First-principles data

Within RPBE ΔSCF on r²SCAN+rVV10 geometries, an O atom (in C3H5O2; bonded to C, and to Ta of the surface; one of 2 alike) of reacted EtCOOH (split into C3H5O2 (on Ta) and H (on Ta)) on bare cubic TaN(100), distorted (coverage 0.65 per nm²) (remark: its lab check passed, but had no case like this; the thin slab distorts; the surface is metastable, as it has a lower form; the slab is probably too thin, so it may be 0.4 eV off; other products may be lower) is found to have an O 1s BE (vs. E$_F$, one-point calibration to experiment) of 532.38 eV.

the aqueous cleavage of the Sn-O bond of Sn(CH3)(OH)2-OSn(OH)2CH3 (a cluster model of a tin-oxo resist) by Cl⁻ (3 further explicit waters, etchant at 1 mol/L, a path on which the metal first binds the new group) was studied in PBE0-D3(BJ)/SMD//B3LYP-D4 (remark: this method missed its lab check; the change with temperature is unreliable; the metal has fewer neighbors than in many solids, so may react far more easily than its film; the metal may hold too few waters; ωB97M-V's barriers on metals are below measured ones; forms with a further bridge, which can be much lower, were left out), where its decadic logarithm of the Eyring–Polanyi rate per bond in s⁻¹ at 80 °C with etchant at 1 mol dm⁻³ equals 9.0.

Within r²SCAN+rVV10, AlMe2(OiPr) adsorbed on β-Si3N4(0001) with 6.0 F and 6.0 NH per nm² (coverage 0.67 per nm², intact) (remark: not checked against measurements; counts from the monomer, though the vapour can be largely dimers; at best metastable, as a reacted form is lower in r2SCAN+rVV10) is found to have an adsorption energy (negative if bound) of -0.97 eV.

Y$_2$Rh$_3$Ge (R$\bar{3}$m, No. 166) was studied in RPBE (remark: not checked against measurements), where its (ρ₀λ)_a, constant mean free path equals 20.9 ×10⁻¹⁶ Ω m², its ρλ along the c axis at constant λ equals 8.22 ×10⁻¹⁶ Ω m² and its (ρ₀λ)_avg, average over transport directions, constant mean free path equals 13.8 ×10⁻¹⁶ Ω m².

Within r²SCAN, an In atom (bonded to 6 O at 2.06 to 2.63 Å) in amorphous oxide with a metal composition of In:Ga:Zn = 3:1:2 (pristine, quenched model 6) (remark: such values missed their lab check, which had only other elements; a learned potential made the glass) is found to have a quadrupole coupling constant C_Q of ¹¹⁵In of 280 MHz and an electric-field-gradient (EFG) asymmetry η of 0.45.

dissociative ionization of gaseous C$_2$H$_3$ to CH$_2$⁺ + CH + 2e⁻ by electron impact (parent molecule: vinyl radical) was studied in ωB97M-V//ωB97X-D3(BJ) (remark: not checked against measurements), where its thermochemical threshold at 0 K equals 17.33 eV.

A Ti atom (in Cl3Ti; bonded to 3 Cl, and to 3 O of the surface) of the adsorbed product of the step O-H* + TiCl4 → O-TiCl3* + HCl on α-Al$_2$O$_3$ (0001) (hydroxylated, bridging OH: 15.3 nm⁻²) (areal coverage of 0.73 per square nanometer) was studied in r²SCAN ΔSCF on r²SCAN+rVV10 geometries (remark: not checked against measurements; the product may have lower forms; less sure, as electrons probably drifted into a level that the hole pulls down; less sure for a transition metal in a compound), where its E$_B$(Ti 2p3/2) − E$_B$(Ti 2p3/2 of Ti bonded to 4 Cl in gas-phase TiCl$_4$) equals -2.95 eV and its screening term in ΔE$_B$(Ti 2p3/2) relative to Ti bound to 4 Cl in TiCl$_4$(g) equals -1.24 eV.

Within optB88-vdW//rev-vdW-DF2, CHCHCHCHCHO* + O* → CHCHCHCCHO* + OH* on Cu(111) (remark: the same calculation in rev-vdW-DF2 missed its lab check) is found to have an activation barrier from reactants adsorbed at infinite separation of 0.91 eV.

Within HSE06 on r²SCAN geometries, an O atom (bonded to 4 In; 3.47 Å from the defect) at interstitial H (charge -1; as H on metal; nearest metals In at 1.9 Å, In at 2.0 Å, Ga at 2.8 Å, Ga at 3.0 Å and In at 3.1 Å) in amorphous In-Ga-Zn oxide (In:Ga:Zn = 10:1:1) (remark: such values missed their lab check; a learned potential made the glass; usually not the lowest form at this charge) is found to have a ¹⁷O quadrupole coupling constant (C_Q) of 2.38 MHz.

the gas-phase ion-pair formation e⁻ + GeMe(OMe)2 → Ge(OMe)2⁺ (rearranged) + CH3⁻ + e⁻ was studied in r²SCAN-D4//ωB97X-D3(BJ) (remark: not checked against measurements), where its thermochemical threshold at 0 K equals 9.91 eV.

Within dielectric-dependent range-separated hybrid r²SCAN, Se adatom on freestanding monolayer 1T-HfSe$_2$ (remark: a charge is only barely stable) is found to have a favored charge state with the Fermi energy at the gap centre of 0.00 e, a q$_{max}$ (stable charge states) of 2 e and a most negative stable charge state of -2 e.

tellurium-doped GaAs (F-43m) with a dopant concentration of 8.1×10²⁰ atoms/cm³ (3.7% of the arsenic replaced) (periodically doped with neutral impurities, r2SCAN cell parameters from before doping, excluding SOC) was studied in TASK on r²SCAN geometries (remark: the same calculation in HSE06 missed its lab check; the sampled k-points may miss some valleys), where its Fermi level with the valence band maximum set to zero equals 2.224 eV, its doping-induced increase in optical bandgap equals 0.751 eV, its electron conductivity effective mass equals 0.214 mₑ and its Drude plasma frequency equals 2.29 eV.